Compound & Symmetry & System & Theory & Result \\
\hline
TiFeCoSi & F-43m & -0.75% biaxial strain in the (001) plane & r2SCAN & density 6.959 g/cm³; mean distance to the nearest neighbour 2.454 Å; shortest distance from Ti to its first shell of neighbours 2.454 Å; longest distance from Ti to its first shell of neighbours 2.454 Å; strain normal to the (001) plane 0.847 % \\
Ru$_7$Al & Fm$\bar{3}$m & - & r2SCAN & density 11.21 g/cm³; mean distance to the nearest neighbour 2.679 Å; lattice constant a 7.578 Å; mean distance from the Ru site to its 12 nearest neighbours 2.679 Å \\
Mg$_3$W$_2$N$_6$ & I4/mmm & - & PBEsol & density 6.613 g/cm³; mean distance to the nearest neighbour 1.953 Å; lattice constant a 3.855 Å; lattice constant c 17.73 Å; mean distance from the Mg site to its first shell of neighbours 2.357 Å \\
Al$_3$P$_2$N & P$\bar{4}$m2 & - & r2SCAN & density 2.641 g/cm³; mean distance to the nearest neighbour 2.187 Å; lattice constant a 3.647 Å; lattice constant c 14.84 Å; mean distance from the N site to its 4 nearest neighbours 2.003 Å \\
LaAg$_2$Au$_2$ & Immm & - & r2SCAN & density 11.45 g/cm³; mean distance to the nearest neighbour 2.762 Å; lattice constant a 4.903 Å; lattice constant b 6.630 Å; lattice constant c 6.679 Å; mean distance from Au to its 9 nearest neighbours 2.999 Å \\
Hg5SSeTe3 & Cm & - & r2SCAN & density 7.728 g/cm³; mean distance to the nearest neighbour 2.702 Å; lattice constant a 23.38 Å; lattice constant b 4.502 Å; lattice constant c 6.346 Å; β of the conventional cell 105.7 ° \\
Ca$_2$Ag$_5$AuGa$_4$ & Immm & - & r2SCAN & density 7.795 g/cm³; mean distance to the nearest neighbour 2.762 Å; lattice constant a 5.333 Å; lattice constant b 9.016 Å; lattice constant c 9.705 Å; mean distance from Ag to its 8 nearest neighbours 2.814 Å \\
rubidium hexafluoroplatinate(IV) (Rb$_2$PtF$_6$) & Fm$\bar{3}$m & - & HSE06 & density 4.772 g/cm³; mean distance to the nearest neighbour 2.198 Å; lattice constant a 8.742 Å; mean distance from the F site to its first shell of neighbours 1.941 Å \\
Li2Na2ZrS3Se & P1 & - & r2SCAN & density 2.288 g/cm³; mean distance to the nearest neighbour 2.520 Å; lattice constant b 6.734 Å; lattice constant c 6.830 Å; mean distance from the Li site to its first shell of neighbours 3.292 Å \\
Ti$_3$As$_4$ & I$\bar{4}$3d & - & r2SCAN & density 6.234 g/cm³; mean distance to the nearest neighbour 2.645 Å; lattice constant a 7.788 Å; mean distance from the Ti site to its 8 nearest neighbours 2.696 Å \\
V$_3$Ru & Immm & - & r2SCAN & density 8.008 g/cm³; mean distance to the nearest neighbour 2.564 Å; lattice constant a 2.964 Å; lattice constant b 4.185 Å; lattice constant c 8.489 Å; mean distance from the V site to its 8 nearest neighbours 2.577 Å \\
Al$_5$Bi$_3$Se$_3$ & Pmm2 & - & HSE06 & density 5.009 g/cm³; mean distance to the nearest neighbour 2.496 Å; lattice constant a 4.234 Å; lattice constant b 12.69 Å; lattice constant c 6.164 Å; mean distance from Bi to its 4 nearest neighbours 2.713 Å \\
Cs$_2$AuP & Cmcm & - & r2SCAN & density 5.830 g/cm³; mean distance to the nearest neighbour 3.026 Å; lattice constant a 10.96 Å; lattice constant b 7.664 Å; lattice constant c 6.698 Å; mean distance from P to its 2 nearest neighbours 2.402 Å \\
Co$_9$Ni$_2$Ir & P$\bar{6}$2m & - & r2SCAN & density 10.55 g/cm³; mean distance to the nearest neighbour 2.466 Å; lattice constant a 4.332 Å; lattice constant c 8.137 Å; mean distance from Ni to its 12 nearest neighbours 2.513 Å; mean distance from Ir to its 12 nearest neighbours 2.522 Å \\
Mo$_3$Sn & P4/mmm & - & PBEsol & density 10.33 g/cm³; mean distance to the nearest neighbour 2.772 Å; lattice constant a 4.422 Å; lattice constant c 3.342 Å; mean distance from the Mo site to its 12 nearest neighbours 2.890 Å \\
CuBTeSe & Cc & - & PBEsol & density 6.200 g/cm³; mean distance to the nearest neighbour 2.208 Å; lattice constant a 7.703 Å; lattice constant b 7.703 Å; lattice constant c 6.280 Å; β of the conventional cell 126.1 ° \\
TiNi6In & P4/mmm & - & r2SCAN & density 8.924 g/cm³; mean distance to the nearest neighbour 2.523 Å; lattice constant a 3.643 Å; lattice constant c 7.220 Å; mean distance from the Ti site to its 12 nearest neighbours 2.529 Å \\
BaMn$_2$Pb$_2$ & Fmmm & - & PBEsol & density 8.185 g/cm³; mean distance to the nearest neighbour 2.936 Å; mean distance from Pb to its 4 nearest neighbours 2.744 Å \\
HfZrSnS$_6$ & P312 & - & r²SCAN+D3(BJ) & density 4.668 g/cm³; mean distance to the nearest neighbour 2.554 Å; lattice constant a 6.343 Å; lattice constant c 5.930 Å; mean distance from the S site to its 3 nearest neighbours 2.564 Å \\
CaVSb$_2$ & R3m & - & r2SCAN & density 5.294 g/cm³; mean distance to the nearest neighbour 2.871 Å; lattice constant a 4.270 Å; lattice constant c 19.94 Å; mean distance from the V site to its 6 nearest neighbours 2.789 Å \\
Li$_2$AgBiBr$_6$ & R3 & - & r2SCAN & density 4.880 g/cm³; mean distance to the nearest neighbour 2.733 Å; lattice constant a 7.035 Å; lattice constant c 19.30 Å; mean distance from the Br site to its 4 nearest neighbours 2.834 Å \\
MgSc$_2$O$_4$ & Fd$\bar{3}$m & - & r2SCAN & density 3.539 g/cm³; mean distance to the nearest neighbour 2.052 Å; lattice constant a 8.746 Å; mean distance from the Mg site to its 4 nearest neighbours 2.027 Å \\
BaPdNiSi & R3m & - & r2SCAN & density 6.459 g/cm³; mean distance to the nearest neighbour 2.642 Å; lattice constant a 4.170 Å; lattice constant c 16.92 Å; mean distance from the Si site to its 6 nearest neighbours 2.449 Å \\
In4AsSb3 & Pmm2 & - & r2SCAN & density 5.575 g/cm³; mean distance to the nearest neighbour 2.748 Å; lattice constant a 4.559 Å; lattice constant b 9.137 Å; lattice constant c 6.432 Å; mean distance from the In site to its 4 nearest neighbours 2.793 Å \\